{"formula": "regular network Ga-O bond near the interface of a-InGa₃Zn₂O₈ with an a-HfO₂ overlayer", "case": "2.2 Å into the amorphous InGa3Zn2O8 from interface 1, total charge 0, reaction: Ga-O + H2 → Ga-H + H-O", "xc": "HSE", "remark": "one path at one site in one model; the bonds that change differ from those named; not checked against measurements", "forward energy barrier [eV]": 1.32, "backward barrier [eV]": 1.50, "energy difference between final and initial states, E_f − E_i [eV]": -0.18}
{"formula": "the gas-phase dissociation IrMeCl3 → IrCl3 + CH3", "xc": "B2GP-PLYP-D3(BJ)//ωB97X-D3(BJ)", "remark": "not checked against measurements", "bond dissociation energy D_0 [eV]": 2.35}
{"formula": "Al2 O3", "sg": "R3̄c", "case": "corundum structure, (112̄0)[11̄00] shear, all other stress components relaxed", "xc": "r²SCAN", "volumetric strain at a shear strain of 1.4% [%]": 0.0, "volumetric strain at a shear strain of 3.5% [%]": 0.1, "volumetric strain at a shear strain of 7% [%]": 0.2, "volumetric strain at a shear strain of 10.5% [%]": 0.5, "volumetric strain at a shear strain of 14% [%]": 1.0}
{"formula": "Ge–Si bond cleavage in Ge(OH)₂F-SiH₃ (a cluster model of SiGe) by OH⁻ in aqueous solution", "case": "3 additional explicit water molecules, 1 M etchant, associative mechanism", "xc": "ωB97M-V/SMD//B3LYP-D4", "remark": "this method missed its lab check", "relative electronic energy of the pre-reactive complex (separated reactants set to zero) [kJ/mol]": -73.5, "electronic energy of the first transition structure (Ge–O formation accompanied by H transfer) measured from the reactants at infinite separation [kJ/mol]": -48.1, "relative electronic energy of the adduct intermediate (separated reactants set to zero) [kJ/mol]": -107.1, "electronic energy of TS2 (Ge-Si bond cleavage and H transfer) relative to the separated reactants [kJ/mol]": 29.8, "electronic energy of the product complex relative to the isolated reactants [kJ/mol]": -128.6}
{"formula": "Al7BN8", "sg": "Cm", "case": "H on N's site, an ordered alloy, on the 2a site with 1 B + 3 Al neighbours at a mean 1.83 Å", "xc": "DD-RSH-CAM", "remark": "a charge may not be stable; the carriers may be the host's own", "acceptor level (0/-1) above E_v [eV]": 5.20, "acceptor level (0/-1) below E_c [eV]": 0.72, "double acceptor level (-1/-2) above E_v [eV]": 5.40, "double acceptor level (-1/-2) below E_c [eV]": 0.52}
{"formula": "a free-standing (01-11) film of 6 cation layers cut from hexagonal (P-3m1) La2O3", "case": "indexed on a 3.9 × 3.9 × 6.1 Å cell, 2×1 cell, with 5 H2O taken up on each face per 55 Å² cell", "xc": "r²SCAN+rVV10", "remark": "not checked against measurements", "effective coordination number in cation layer 1 from the surface, averaged over both faces": 7.0, "effective coordination number in cation layer 2 from the surface, averaged over both faces": 6.0, "effective coordination number in cation layer 3 from the surface, averaged over both faces": 5.9}
{"formula": "Ag adatom on freestanding h-BN (monolayer) with a four-atom pore, made by removing one N and its three neighbours, with all 6 rim atoms replaced by O", "case": "TS for passing through the sheet", "xc": "r²SCAN+rVV10", "energy required to deform the sheet [eV]": 0.05}
{"formula": "the gas-phase dissociation AsO2F → AsOF + O", "xc": "CCSD(T)//ωB97X-D3(BJ)", "remark": "not checked against measurements", "bond dissociation energy D_0 [eV]": 2.74}
{"formula": "Ga1 In1 O4 Zn1", "sg": "P2/m", "case": "zinc divacancy, Ga and Zn ordered in rows, charge -1, spin 1/2, about C1 symmetry, nucleus: In with 6 O at 2.07 to 2.30 Å, 3.9 Å from the atom with the most spin", "xc": "HSE", "remark": "the isotropic part lacks core polarization", "Fermi contact hyperfine parameter a of ¹¹⁵In [MHz]": -4.91, "¹¹⁵In dipolar hyperfine coupling T (A∥ = A_iso + 2T) [MHz]": 0.22}
{"formula": "atomic H adsorbed on Ru(0001) precovered with 1.9 dmpd per nm²", "case": "1.59 nm² cell, dmpd: 2,4-dimethylpentadienyl", "xc": "rev-vdW-DF2", "remark": "this method missed its lab check on clean surfaces", "E_f [reference species: H₂(g)] [eV]": -0.47}
{"formula": "Cu", "sg": "Fm3̄m", "case": "free-standing (110) slab, 5.06 nm thick,, 40 monolayers", "xc": "PBEsol on rescaled r²SCAN geometries", "remark": "not checked against measurements", "energy per atom relative to the bulk crystal at 0 K [eV atom⁻¹]": 0.052, "excess energy per unit nominal surface area at 0 K [J m⁻²]": 1.87}
{"formula": "Hf(OtBu)4 adsorbed on bare β-Mo2N(001)", "case": "coverage 0.69 per nm², intact", "xc": "r²SCAN+rVV10", "remark": "the surface is metastable, as it has a lower form", "E_def(surface) [eV]": 0.63, "adsorbate preparation energy [eV]": 3.93, "adsorbate-surface interaction energy E_int at the adsorbed geometry [eV]": -9.04, "E_c^nl contribution to E_ads [eV]": -2.13}
{"formula": "fcc Rh Σ5 (310)[001] symmetric tilt grain boundary with N segregant", "case": "interstitial solute, areal density 1.09 nm⁻²", "xc": "r²SCAN", "shortest N–Rh interatomic distance [Å]": 1.95, "QTAIM (Bader) atomic charge of the N solute [e]": -0.85, "normal expansion relative to the clean grain boundary [Å]": 0.07}
{"formula": "Al1 Ru1", "sg": "Pm3̄m", "case": "Sb substituting for Al", "xc": "RPBE", "remark": "not checked against measurements", "formation energy relative to the most stable Sb site in the extreme Ru-rich limit, where a native defect has zero formation energy [eV]": 0.00, "formation energy relative to the most stable Sb site in the extreme Al-rich limit, where a native defect has zero formation energy [eV]": 0.00, "E_f − E_f,min for Sb sites at mid-range chemical potentials [eV]": 0.00}
{"formula": "amorphous In₂O₃", "case": "In atom (bonded to 5 O; 2.87 Å from the defect) at an O vacancy (charge +2; the missing O was bonded to 3 In; nearest metals In at 2.5 Å, In at 2.9 Å, In at 3.2 Å, In at 3.6 Å and In at 3.8 Å)", "xc": "r²SCAN", "remark": "such values missed their lab check, which had only other elements; a learned potential made the glass; includes a lasting rearrangement of the glass", "nuclear quadrupole interaction constant C_Q(¹¹⁵In) [MHz]": 290, "η_Q": 0.21}
{"formula": "atomic H adsorbed on Si(100)-(2×1), with one Cl on each dimer atom", "case": "coverage 0.85 per nm²", "xc": "r²SCAN+rVV10", "remark": "a bond of the surface opens", "Bader net charge on the adsorbed molecule or its fragments [e]": -0.66, "vacuum level shift upon adsorption [eV]": -0.06, "magnitude of the net Hirshfeld spin moment on the adsorbate [Bohr magnetons]": 0.00}
{"formula": "gas-phase dissociation HfCp2Cl⁺ → HfCpCl + Cp⁺", "xc": "ωB97M-V//ωB97X-D3(BJ)", "remark": "not checked against measurements; a ground state's spin is unsure; spin-contaminated", "fragmentation energy at 0 K [eV]": 6.95}
{"formula": "V", "sg": "Im3̄m", "case": "N bound to a monovacancy, exposed to NH₃ and H₂ at 1 bar each, equilibrium vacancy population, compound formation suppressed", "xc": "r²SCAN", "remark": "not checked against measurements; run without spin, though r2SCAN would give the crystal moments; a site further from the vacancy may bind it more; beyond the dilute limit, so only a formal value", "log₁₀ solubility of N (N/host atomic ratio) at 100 °C": 0.0, "log₁₀ solubility of N (N/host atomic ratio) at 400 °C": 0.9, "log₁₀ solubility of N (N/host atomic ratio) at 800 °C": 1.5}
{"formula": "Mg-Zr co-doped wurtzite Al₀.₇₅Sc₀.₂₅N with 2.08% Mg and 2.08% Zr on the cation sites", "case": "cell and ions relaxed to zero stress, single Al₃₄Sc₁₂ZrMgN₄₈ SQS cell", "xc": "DFT-LDA", "√(C_33^D/ρ) [km/s]": 8.90}
{"formula": "the gas-phase ion-pair formation e⁻ + SiH(NH2)2 → Si(NH2)2⁺ + H⁻ + e⁻", "xc": "ωB97M-V//ωB97X-D3(BJ)", "remark": "not checked against measurements", "thermochemical onset at 0 K [eV]": 9.08}
{"formula": "the reaction Zn(C2H5)* + MoO2F2* → Zn(C2H5)F* + MoO2F* on Mo(110)", "xc": "rev-vdW-DF2", "remark": "this method missed its lab check; only an estimate, as no saddle converged", "transition-state energy relative to the separately adsorbed reactants [eV]": 0.48}
{"formula": "the reactant complex of the gas-phase reaction NH3 + cyclo[OSiH2OSiH2] → NH2SiH2OSiH2OH", "case": "singlet; second reactant: a molecular model of a siloxane ring of two Si; surface modeled: silica", "xc": "ωB97M-V//ωB97X-D3(BJ)", "remark": "not checked against measurements", "relative enthalpy ΔH at 298 K (isolated reactants taken as zero) [kJ/mol]": -40.2}
{"formula": "amorphous SiOCN with 11% H (modelled as Si40O40N18C10H14)", "case": "reaction Si-C + HF → Si-F + H-C of one molecule with one Si-C bond, at one 1.84 Å bond picked for a low transition state, with the attacked Si bonded to 2 O, 1 N and 1 C, and the leaving C to 4 Si at angles of 96°, 103° and 119° to the bond", "xc": "PBE0-D3(BJ) on r²SCAN+rVV10 geometries", "remark": "not checked against measurements; the glass is a bond-switching model", "initial-state energy (molecule next to the bond) referenced to the free gas and the bare glass [eV]": -0.49}
{"formula": "hydroxylated m-ZrO₂(1̄11) with 4.5 × 10¹⁴ bridging OH/cm²", "case": "HfCl4 adsorbed on a full inhibitor layer of (dimethylamino)trimethylsilane (bound by SiMe3(NMe2) + H* → SiC3H9* + C2H7N; 3.0 per nm²), 10 Pa gas pressure, 1.33 nm² cell", "xc": "transition-state theory on r²SCAN+rVV10", "remark": "not checked against measurements; with estimated vibrations", "log10(θ) at adsorption-desorption equilibrium for the intact molecule, 250 °C, reactions ignored": -10.1}